DFT results

With PBEsol, we obtain for FeNbSe4 (P2/m) a near-Fermi-level density of states (DOS, window half-width ≈ 0.2 eV) of 0.653 states/eV per atom and a largest on-site spin moment of 0.001 Bohr magnetons.